First-principles data

According to scalar-relativistic PBE0, the isolated neutral Kr–Lu diatomic system (lowest-energy state found, with respect to the isolated atoms) (remark: not checked against measurements) has a pair interaction energy at an interatomic distance of 0.35 Å of 8749.1 eV, a pair interaction energy at an interatomic distance of 0.4 Å of 5955.6 eV, a pair interaction energy at an interatomic distance of 0.45 Å of 4194.6 eV, a pair interaction energy at an interatomic distance of 0.5 Å of 3021.2 eV, a pair interaction energy at an interatomic distance of 0.6 Å of 1590.2 eV and a pair interaction energy at an interatomic distance of 0.7 Å of 887.0 eV.
According to r2SCAN+rVV10, the reaction Si-H + HBr → Si-Br + H2 of one molecule with one Si-H bond in Si$_{44}$N$_{62}$H$_{26}$ model of a-SiN:H with 20% hydrogen content (at one 1.48 Å bond picked for a low transition state, with the attacked Si bonded to H at 1.48, N at 1.74, N at 1.75 and N at 1.78 Å, and the leaving H to 1 Si, at the transition state) (remark: the glass is a bond-switching model) has a net Bader charge of the silicon atom under attack of 2.94 e, an atoms-in-molecules (AIM) net charge of the leaving hydrogen of -0.04 e, a Bader charge of the bromine from the molecule of -0.65 e and a partial charge (Bader) on the transferred H of -0.06 e.
At the r2SCAN + Boltzmann transport with a constant mean free path level, hexagonal Zr$_{5}$Sn$_{4}$ (space group P6$_{3}$/mcm) (structure optimized with r2SCAN) (remark: this method missed its lab check; the bands' parts of the mean Hall coefficient nearly cancel, so unequal scattering could change even its sign; so anisotropic that a polycrystal's value can lie far from the mean) shows an apparent carrier concentration from the magnitude of the mean Hall coefficient at 295 K of 1.80 ×10²² cm⁻³ and a Hall-effect mobility at 295 K per nm of carrier mean free path of 1.47 cm²/Vs.
According to PBE0-D3(BJ)//ωB97X-D3(BJ), the gas-phase dissociation Co(allyl)(CO) → Co(CO) + allyl (remark: not checked against measurements) has a 0 K bond dissociation energy of 2.68 eV.
According to B3LYP-D4/C-PCM with no outer waters, [MoF$_{4}$(H$_{2}$O)$_{2}$]- (solvent: water) (octahedral, S = 3/2) has a length of the O–H bond to the most positive H atom of 0.972 angstrom, a ZPVE of 146.6 kJ mol⁻¹ and a ligancy of Mo of 6.
At the r2SCAN meta-GGA level, Σ3 [1$\bar{1}$0] asymmetric tilt grain boundary with (331)/(5 5 11) boundary planes in fcc Rh (remark: not checked against measurements) shows a work of separation, W$_{sep}$ of 4.56 J/m^2.
According to PBEsol (partly with r2SCAN force constants) + T-matrix and Boltzmann transport, the H$_{\mathrm{O}}$ defect in baddeleyite-type HfO$_{2}$ (O site with CN = 3, q = +1, defect conc. 1E20/cm3, excl. free-carrier scattering) (remark: the same calculation in r2SCAN missed its lab check on dopants that give free carriers; the host's anharmonic force constants fit less well than usual) has an average mass-only phonon-defect scattering rate at 1.5 THz of 0.0086 ns⁻¹, an average mass-only phonon-defect scattering rate at 2 THz of 0.025 ns⁻¹, an average mass-only phonon-defect scattering rate at 3 THz of 0.12 ns⁻¹, an average mass-only phonon-defect scattering rate at 4 THz of 0.61 ns⁻¹, an average mass-only phonon-defect scattering rate at 6 THz of 7.4 ns⁻¹ and an average mass-only phonon-defect scattering rate at 8 THz of 31 ns⁻¹.
At the LDA on r2SCAN+rVV10 geometries level, an unsupported 8-cation-layer (010) slab cleaved from ferroelectric o-ZrO$_{2}$ (Pca21) (bulk P ∥ c, clean slab) (remark: not checked against measurements) shows a surface energy σ (mean of both faces) of 1.93 J/m^2, an energy with respect to the bulk monoclinic (P21/c) phase of 443.5 meV per cation, a bulk energy difference ΔE, parent phase minus monoclinic (P21/c) phase of 40.1 meV per cation and an absolute electrostatic potential energy difference between the vacuum regions on either side of the slab of 0.00 eV.
According to HSE06 hybrid DFT, a Si vacancy near the pseudomorphic Si$_{0.75}$Ge$_{0.25}$/Si(001) interface (4.8-Å depth into Si$_{0.75}$Ge$_{0.25}$ relative to interface 1, bonded to 4 Si atoms) (remark: one site in one model; the defect moves or rebonds away from this site; this method missed its lab check) has a Fermi contact coupling of 29Si at the atom carrying the most spin, charge state +1 of -256.8 MHz.
At the ωB97M-V without VV10//ωB97X-D3(BJ) level, gaseous AlCl2(OCH2CF3) (name: dichloro(2,2,2-trifluoroethoxo)aluminium) (remark: not checked against measurements) shows an orientationally averaged static electronic polarizability of 11.6 Å3.
According to r2SCAN meta-GGA, the Zn$_{\mathrm{i}}$ defect in monoclinic B$_{4}$C (space group Cm) has a Bader charge of the Zn atom in charge state +2 of 0.95 e, a Bader charge of the Zn atom in charge state 0 of 0.97 e and a Bader charge of the Zn atom in charge state -2 of 0.91 e.
According to r2SCAN meta-GGA, an O atom (bonded to 3 In; 2.53 Å from the defect) at interstitial H (charge -1; as H on metal; nearest metals In at 1.9 Å, In at 2.2 Å, In at 2.5 Å, In at 2.6 Å and Zn at 3.2 Å) in amorphous In-Ga-Zn oxide (In:Ga:Zn = 4:1:1) (remark: not checked against measurements; a learned potential made the glass; usually not the lowest form at this charge; includes a lasting rearrangement of the glass; without the cell's charged background, about 0.2 eV higher per unit of positive charge; with the core hole its sign may differ) has an initial-state O 1s core-level binding energy shift relative to the O average in the defect-free film of -0.28 eV and an initial-state chemical shift of the O 1s XPS binding energy from the same atom's defect-free value of -0.02 eV.
At the r2SCAN on HSE06 geometries level, the S$_{\mathrm{Si}}$-V$_{\mathrm{Si}}$ complex in Si (spin-1/2 center with charge +1, near-Cs symmetry) shows a total spin population on the S atoms of 0.01 electrons and a total spin population on the Si atoms of 0.99 electrons.
At the RPBE + transition-state theory with r2SCAN vibrations level, the Al vacancy on the Al/Ru-terminated (112) surface of Os$_{2}$Al$_{3}$-type Ru$_{2}$Al$_{3}$ (lowest-energy termination, no surface reconstruction) (remark: the same calculation in r2SCAN missed its lab check on pure metals' adatoms; this ideal face wouldn't be stable in equilibrium; uses lower magnetic states in which it wasn't relaxed) shows a log10[D$_{d}$ (cm²/s)] along [$\bar{1}$10] at T = 300 °C of -10.1, a log10 of the surface mass-transport diffusivity δD (cm³/s) at 100 °C along [$\bar{1}$10], stoichiometric crystal of -35.4, a log10 of the surface mass-transport diffusivity δD (cm³/s) at 300 °C along [$\bar{1}$10], stoichiometric crystal of -26.6 and a log10 of the surface mass-transport diffusivity δD (cm³/s) at 400 °C along [$\bar{1}$10], stoichiometric crystal of -24.2.
At the ωB97M-V//r2SCAN+rVV10 level, the etch step Cl2(g) → Cl (on 1 Al) + Cl (on 1 O) (Cl2 breaking its Cl-Cl bond) on clean (0001)-oriented α-Al$_{2}$O$_{3}$ slab (1.37 nm² supercell) (remark: not checked against measurements) shows an initial-state adsorption energy E$_{ads}$ (negative values indicate binding) of -0.37 eV and a reaction energy from the separated reactants to the product of -0.91 eV.
At the RPA@PBEsol//rev-vdW-DF2 level, D022 Al$_{3}$Ti (space group I4/mmm) (remark: not checked against measurements) shows a heat of formation of -0.41 eV/atom. In experiments on it, the formation enthalpy is -142.3 kJ/mol (γ).
According to r2SCAN+rVV10, an inhibitor layer of methanethiol (bound by MeSH → CH3S* + ½ H2) on clean Mo(110) (grafting density 0.7 molecules/nm², 1.54 nm² simulation cell) (remark: its electronic state is in doubt) has a van der Waals footprint of the molecules as a fraction of the surface area of 0.09, a maximum pinhole diameter of 11.3 angstrom and a ⟨z$_{top}$⟩ of the adsorbed molecules relative to the surface of 4.1 angstrom.
According to HSE06 on r2SCAN geometries, an O atom (neighbours Ga at 1.87 Å (which has 3 O), In at 2.26 Å (6 O), In at 2.27 Å (6 O), In at 2.39 Å (6 O); 2.6 Å from the defect) at an O vacancy (charge +1; the missing O was bonded to 1 In and 2 Ga; nearest metals Ga at 1.9 Å, Ga at 2.0 Å, In at 2.5 Å, In at 2.9 Å and Ga at 3.2 Å) in amorphous In-Ga oxide (In:Ga = 1:1) (remark: a learned potential made the glass; it may ionize in a larger cell; this form is never the stable one in HSE06) has a spin-up minus spin-down s-electron count in the atomic PAW sphere of 0.010 electrons and a p-orbital spin population in the atom's PAW sphere of 0.053 electrons.
According to HSE06 on r2SCAN geometries, an O atom (bonded to 2 Ga and 2 Zn; 3.17 Å from the defect) at an O vacancy (charge 0; the missing O was bonded to 1 In, 1 Ga and 2 Zn; nearest metals Ga at 1.6 Å, Zn at 1.7 Å, In at 2.4 Å, Zn at 2.6 Å and Zn at 3.3 Å) in amorphous In-Ga-Zn-O (In:Ga:Zn = 1:1:4) (remark: such values missed their lab check; a learned potential made the glass) has a ¹⁷O C_Q of 2.78 MHz.
According to rev-vdW-DF2, Cu in place of one Ni atom in the top plane of the ferromagnetic Ni(100) surface has a h_Cu above the clean-surface top atomic plane of 0.12 angstrom, a Cu displacement from the ideal lattice site of 0.12 angstrom, a nearest-neighbor Cu–Ni distance of 2.49 angstrom, a QTAIM charge of Cu of 0.02 e, a change in the slab's magnetic moment of -0.9 μB and a max. host atom displacement of 0.02 angstrom.
According to binary-encounter-Bethe (BEB) theory on Hartree-Fock orbitals with an ωB97M-V threshold, gaseous GaMe2(GeH3) (name: (germyl)dimethylgallium) (remark: not checked against measurements) has a rate coefficient for ionization by electron impact (Maxwell–Boltzmann distribution, k_BT_e = 2 eV) of 4.4e-16 m³/s, a rate coefficient for ionization by electron impact (Maxwell–Boltzmann distribution, k_BT_e = 3 eV) of 3.3e-15 m³/s, a rate coefficient for ionization by electron impact (Maxwell–Boltzmann distribution, k_BT_e = 5 eV) of 2.1e-14 m³/s and a rate coefficient for ionization by electron impact (Maxwell–Boltzmann distribution, k_BT_e = 10 eV) of 1e-13 m³/s.
According to HSE06 on r2SCAN geometries, an O atom (bonded to 1 In and 3 Zn; 3.42 Å from the defect) at an O vacancy (charge +2; the missing O was bonded to 2 In and 2 Zn; nearest metals In at 2.2 Å, Zn at 2.5 Å, Zn at 2.5 Å, In at 2.7 Å and In at 3.2 Å) in amorphous In-Zn-O with In:Zn = 1:3 (remark: such values missed their lab check; a learned potential made the glass) has a ¹⁷O C_Q of 4.31 MHz.
According to HSE06 on r2SCAN geometries, an In atom (bonded to 5 O; 2.99 Å from the defect) at an O vacancy (charge +2; the missing O was bonded to 1 In, 1 Ga and 2 Zn; nearest metals Zn at 2.1 Å, Zn at 2.1 Å, In at 2.4 Å, Ga at 2.6 Å and In at 3.0 Å) in amorphous In-Ga-Zn-O (In:Ga:Zn = 2:1:3) (remark: such values missed their lab check, which had only other elements; a learned potential made the glass; the sign means little, as η is near 1) has a ¹¹⁵In C_Q of -148 MHz.
According to rev-vdW-DF2//r2SCAN+rVV10, SiMe3(NMe2) adsorbed on diamond(100)-(2×1), with one H on each dimer atom (not dissociated, surface concentration 0.99E14 cm-2) (remark: not checked against measurements) has an energy of adsorption, negative when adsorption is favorable of -0.46 eV.